{"compound": "NbAl5", "space_group": "R-3c", "method": "PBEsol", "average volume per atom [Å^3/atom]": 16.1}
{"compound": "CaLaSi2", "space_group": "Amm2", "method": "PET-OMat-S (machine-learned potential)", "average volume per atom [Å^3/atom]": 24.7}